{"formula": "AlB2 (aluminum boride)", "sg": "P6/mmm", "case": "substitutional hafnium impurity at the aluminum site, 1 in 18", "xc": "PBEsol", "D(E) averaged from about 0.4 eV below to about 0.4 eV above EF [states/eV per atom]": 0.116}
{"formula": "ordered W0.25Mo0.75C", "sg": "Pmn21", "case": "neutral missing molybdenum atom (site 3 of 3), 32-atom cell", "xc": "PBEsol", "D(E) averaged from about 0.4 eV below to about 0.4 eV above EF [states/eV per atom]": 0.264}